DFT results

Task: estimate the TASK on r2SCAN+rVV10 geometries result for 2H-WSe2 (P63/mmc) with Ta on 4.17% of the W sites (6.7×10²⁰ cm⁻³) (bulk layered crystal, periodic array of neutral dopants, at the undoped r2SCAN+rVV10 lattice, no spin-orbit coupling) (remark: not checked against measurements).
Answer: E_VBM − EF (pristine host, rigid bands, equal hole concentration) 0.300 eV and rigid-band DOS at EF of the host at the same p-type carrier concentration 5.4e+21 per eV per cm³

Q: What does DFT (r2SCAN) give for indium-doped SiGe (F-43m) with a dopant concentration of 7.3×10²⁰ atoms/cm³ (3.12% of the germanium replaced) (ordered-alloy model without spin-orbit coupling, periodic arrangement of neutral dopant atoms, undoped bulk r2SCAN cell dimensions) (remark: not checked against measurements)?
A: The EV − EF (undoped host with the same number of holes in jellium) is 0.295 eV.

Q: What does DFT (r2SCAN) give for Si3Ge (P-4m2) with B on 12.5% of the Ge sites (1.5×10²¹ cm⁻³) (ordered alloy, periodic array of neutral dopants, at the undoped r2SCAN lattice, no spin-orbit coupling) (remark: not checked against measurements)?
A: The depth of the Fermi level below the VBM is 0.415 eV and the CBM position above EF is 0.977 eV.

Q: What does HSE06 on r2SCAN geometries give for silicon-doped InP (F-43m) with a dopant concentration of 6.1×10²⁰ atoms/cm³ (3.12% of the phosphorus replaced) (periodic dopant array, charge state q = 0, cell fixed to the undoped r2SCAN+rVV10 lattice, no SOC) (remark: not checked against measurements)?
A: The depth of the Fermi level below the VBM is 0.163 eV and the CBM position above EF is 1.472 eV.

Task: estimate the HSE06 on r2SCAN geometries result for Ga-doped Ge (Fd-3m, 6.8×10²⁰ cm⁻³, 1.56 at.% substitutional Ga) (neutral dopants on a regular lattice, r2SCAN cell of the dopant-free crystal, SOC off, L valley used for the CBM) (remark: not checked against measurements).
Answer: EV − EF (undoped host with the same number of holes in jellium) 0.326 eV

Q: What does HSE06 on r2SCAN geometries give for InAs (F-43m) with C on 6.25% of the As sites (1.1×10²¹ cm⁻³) (periodic array of neutral dopants, at the undoped r2SCAN+rVV10 lattice, no spin-orbit coupling) (remark: not checked against measurements)?
A: The depth of the Fermi level below the VBM is 0.281 eV and the CBM position above EF is 0.481 eV.

Task: estimate the TASK on r2SCAN geometries result for InAs (F-43m) with 6.25% of the In atoms replaced by Be (1.1×10²¹ cm⁻³) (periodic dopant array, charge state q = 0, cell fixed to the undoped r2SCAN+rVV10 lattice, no SOC) (remark: not checked against measurements).
Answer: depth of the Fermi level below the VBM 0.280 eV and CBM position above EF 0.999 eV

Task: estimate the TASK on r2SCAN geometries result for Si3Ge (P-4m2) with Ga on 6.25% of the Ge sites (7.5×10²⁰ cm⁻³) (ordered alloy, periodic array of neutral dopants, at the undoped r2SCAN lattice, no spin-orbit coupling) (remark: not checked against measurements).
Answer: EV − EF (undoped host with the same number of holes in jellium) 0.317 eV

Task: estimate the LAK on r2SCAN geometries result for P-4m2 Si₃Ge with 7.5×10²⁰ B atoms/cm³ occupying 6.25% of the Ge positions (ordered-alloy model without spin-orbit coupling, periodic arrangement of neutral dopant atoms, undoped bulk r2SCAN cell dimensions) (remark: not checked against measurements).
Answer: E_VBM − EF (pristine host, rigid bands, equal hole concentration) 0.279 eV and rigid-band DOS at EF of the host at the same p-type carrier concentration 4.5e+21 per eV per cm³

Task: estimate the DFT (r2SCAN) result for the P63mc phase of GaN incorporating 1.2×10²¹ Mg atoms per cm³ in place of 2.78% of its Ga atoms (non-SOC calculation, ordered array of neutral impurities, host at its undoped r2SCAN lattice constants) (remark: not checked against measurements).
Answer: depth of the Fermi level below the VBM 0.135 eV and CBM position above EF 2.496 eV

Q: What does DFT (r2SCAN) give for 1.5×10²¹ cm⁻³ Ga-doped Si₃Ge (P-4m2 host, Ge-site dopant fraction 12.5%) (ordered-alloy model without spin-orbit coupling, periodic arrangement of neutral dopant atoms, undoped bulk r2SCAN cell dimensions) (remark: not checked against measurements)?
A: The EV − EF (undoped host with the same number of holes in jellium) is 0.428 eV.

Q: What does LAK on r2SCAN geometries give for Ga-substituted 3C-SiC (F-43m) at a doping level of 3.0×10²¹ atoms/cm³ (6.25% of Si lattice positions) (non-SOC calculation, ordered array of neutral impurities, host at its undoped r2SCAN lattice constants) (remark: not checked against measurements)?
A: The depth of the Fermi level below the VBM is 0.208 eV and the CBM position above EF is 2.324 eV.

Task: estimate the DFT (r2SCAN) result for GaN:Be (P6₃mc) with [Be] = 9.2×10²⁰ cm⁻³ (2.08% of Ga sites) (non-SOC calculation, ordered array of neutral impurities, host at its undoped r2SCAN lattice constants) (remark: not checked against measurements).
Answer: depth of the Fermi level below the VBM 0.127 eV and CBM position above EF 2.460 eV

Q: What does DFT (r2SCAN) give for InAs (F-43m) with Zn on 6.25% of the In sites (1.1×10²¹ cm⁻³) (periodic array of neutral dopants, at the undoped r2SCAN+rVV10 lattice, no spin-orbit coupling) (remark: not checked against measurements)?
A: The depth of the Fermi level below the VBM is 0.273 eV and the CBM position above EF is 0.417 eV.

Task: estimate the r2SCAN on r2SCAN+rVV10 geometries result for 2H-MoS₂ (space group P63/mmc) with As replacing 1% of the S atoms (3.7×10²⁰ cm⁻³) (layered crystal in bulk form, neutral dopant superlattice, r2SCAN+rVV10 cell parameters of the undoped host, SOC excluded) (remark: not checked against measurements).
Answer: E_VBM − EF (pristine host, rigid bands, equal hole concentration) 0.241 eV and rigid-band DOS at EF of the host at the same p-type carrier concentration 2.3e+21 per eV per cm³

Q: What does HSE06 on r2SCAN geometries give for hexagonal SiC (4H, P6₃mc) with 1.3×10²¹ Al atoms/cm³ occupying 2.78% of the Si positions (periodic supercell, dopant charge state q = 0, h site next to 4 C, undoped r2SCAN cell parameters, site point group 3m, SOC not included) (remark: not checked against measurements; another form is close in energy, and other methods may prefer it)?
A: The EV − EF (undoped host with the same number of holes in jellium) is 0.228 eV.

Q: What does LAK on r2SCAN+rVV10 geometries give for 2H-MoS₂ (space group P63/mmc) with Nb replacing 4.17% of the Mo atoms (7.7×10²⁰ cm⁻³) (layered crystal in bulk form, neutral dopant superlattice, r2SCAN+rVV10 cell parameters of the undoped host, SOC excluded) (remark: not checked against measurements)?
A: The depth of the Fermi level below the VBM is 0.360 eV and the CBM position above EF is 1.394 eV.

Task: estimate the HSE06 on r2SCAN geometries result for gallium-doped SiGe (F-43m) with a dopant concentration of 8.7×10²⁰ atoms/cm³ (3.7% of the germanium replaced) (ordered-alloy model without spin-orbit coupling, periodic arrangement of neutral dopant atoms, undoped bulk r2SCAN cell dimensions) (remark: not checked against measurements).
Answer: depth of the Fermi level below the VBM 0.333 eV and CBM position above EF 1.335 eV

Q: What does HSE06 on r2SCAN geometries give for germanium-doped InP (F-43m) with a dopant concentration of 6.1×10²⁰ atoms/cm³ (3.12% of the phosphorus replaced) (periodic dopant array, charge state q = 0, cell fixed to the undoped r2SCAN+rVV10 lattice, no SOC) (remark: not checked against measurements)?
A: The EV − EF (undoped host with the same number of holes in jellium) is 0.185 eV.

Task: estimate the DFT (r2SCAN) result for zinc-doped InAs (F-43m) with a dopant concentration of 5.6×10²⁰ atoms/cm³ (3.12% of the indium replaced) (periodic dopant array, charge state q = 0, cell fixed to the undoped r2SCAN+rVV10 lattice, no SOC) (remark: not checked against measurements).
Answer: E_VBM − EF (pristine host, rigid bands, equal hole concentration) 0.182 eV and rigid-band DOS at EF of the host at the same p-type carrier concentration 4.7e+21 per eV per cm³

Task: estimate the DFT (r2SCAN) result for B-doped Ge (Fd-3m, 3.4×10²⁰ cm⁻³, 0.781 at.% substitutional B) (neutral dopants on a regular lattice, r2SCAN cell of the dopant-free crystal, SOC off, L valley used for the CBM) (remark: not checked against measurements).
Answer: E_VBM − EF (pristine host, rigid bands, equal hole concentration) 0.214 eV and rigid-band DOS at EF of the host at the same p-type carrier concentration 2.6e+21 per eV per cm³

Q: What does LAK on r2SCAN geometries give for SiGe (F-43m) with 6.25% of the Ge atoms replaced by Tl (1.5×10²¹ cm⁻³) (ordered-alloy model without spin-orbit coupling, periodic arrangement of neutral dopant atoms, undoped bulk r2SCAN cell dimensions) (remark: not checked against measurements)?
A: The depth of the Fermi level below the VBM is 0.385 eV and the CBM position above EF is 1.276 eV.

Q: What does DFT (r2SCAN) give for GaN:Be (P6₃mc) with [Be] = 6.1×10²⁰ cm⁻³ (1.39% of Ga sites) (non-SOC calculation, ordered array of neutral impurities, host at its undoped r2SCAN lattice constants) (remark: not checked against measurements)?
A: The EV − EF (undoped host with the same number of holes in jellium) is 0.103 eV.

Task: estimate the TASK on r2SCAN geometries result for cadmium-doped GaAs (F-43m) with a dopant concentration of 3.4×10²⁰ atoms/cm³ (1.56% of the gallium replaced) (non-SOC calculation, ordered array of neutral impurities, host at its undoped r2SCAN lattice constants) (remark: not checked against measurements).
Answer: E_VBM − EF (pristine host, rigid bands, equal hole concentration) 0.151 eV and rigid-band DOS at EF of the host at the same p-type carrier concentration 3.5e+21 per eV per cm³

Task: estimate the HSE06 on r2SCAN geometries result for Ga-doped Ge (Fd-3m, 8.1×10²⁰ cm⁻³, 1.85 at.% substitutional Ga) (neutral dopants on a regular lattice, r2SCAN cell of the dopant-free crystal, SOC off, L valley used for the CBM) (remark: not checked against measurements).
Answer: E_VBM − EF (pristine host, rigid bands, equal hole concentration) 0.358 eV and rigid-band DOS at EF of the host at the same p-type carrier concentration 3.7e+21 per eV per cm³

Task: estimate the LAK on r2SCAN geometries result for B-substituted 3C-SiC (F-43m) at a doping level of 1.8×10²¹ atoms/cm³ (3.7% of Si lattice positions) (non-SOC calculation, ordered array of neutral impurities, host at its undoped r2SCAN lattice constants) (remark: not checked against measurements).
Answer: E_VBM − EF (pristine host, rigid bands, equal hole concentration) 0.184 eV and rigid-band DOS at EF of the host at the same p-type carrier concentration 1.4e+22 per eV per cm³

Task: estimate the LAK on r2SCAN+rVV10 geometries result for 2H-MoSe₂ (space group P63/mmc) with As replacing 2.08% of the Se atoms (6.7×10²⁰ cm⁻³) (layered crystal in bulk form, neutral dopant superlattice, r2SCAN+rVV10 cell parameters of the undoped host, SOC excluded) (remark: not checked against measurements; the sampled k-points may miss some valleys).
Answer: EV − EF (undoped host with the same number of holes in jellium) 0.293 eV

Q: What does HSE06 on r2SCAN geometries give for cadmium-doped InP (F-43m) with a dopant concentration of 7.3×10²⁰ atoms/cm³ (3.7% of the indium replaced) (periodic dopant array, charge state q = 0, cell fixed to the undoped r2SCAN+rVV10 lattice, no SOC) (remark: not checked against measurements)?
A: The EV − EF (undoped host with the same number of holes in jellium) is 0.211 eV.

Task: estimate the TASK on r2SCAN geometries result for 4H-SiC (P63mc) with B on 2.78% of the Si sites (1.3×10²¹ cm⁻³) (periodic array of neutral dopants, site beside 4 C (hexagonal), at the undoped r2SCAN lattice, site symmetry 3m, no spin-orbit coupling) (remark: not checked against measurements; another form is close in energy, and other methods may prefer it).
Answer: E_VBM − EF (pristine host, rigid bands, equal hole concentration) 0.204 eV and rigid-band DOS at EF of the host at the same p-type carrier concentration 9.8e+21 per eV per cm³

Task: estimate the DFT (r2SCAN) result for InAs (F-43m) with 6.25% of the In atoms replaced by Mg (1.1×10²¹ cm⁻³) (periodic dopant array, charge state q = 0, cell fixed to the undoped r2SCAN+rVV10 lattice, no SOC) (remark: not checked against measurements).
Answer: depth of the Fermi level below the VBM 0.263 eV and CBM position above EF 0.552 eV

Q: What does DFT (r2SCAN) give for boron-doped 4H-SiC (P6_3mc) with [B_Si] = 7.6×10²⁰ cm⁻³ (1.56% of that sublattice) (periodic supercell, dopant charge state q = 0, h site next to 4 C, undoped r2SCAN cell parameters, site point group 3m, SOC not included) (remark: not checked against measurements; another form is close in energy, and other methods may prefer it)?
A: The depth of the Fermi level below the VBM is 0.128 eV and the CBM position above EF is 2.698 eV.

Task: estimate the HSE06 on r2SCAN geometries result for GaAs (F-43m) with 6.25% of the Ga atoms replaced by Zn (1.4×10²¹ cm⁻³) (non-SOC calculation, ordered array of neutral impurities, host at its undoped r2SCAN lattice constants) (remark: not checked against measurements).
Answer: E_VBM − EF (pristine host, rigid bands, equal hole concentration) 0.354 eV and rigid-band DOS at EF of the host at the same p-type carrier concentration 6.2e+21 per eV per cm³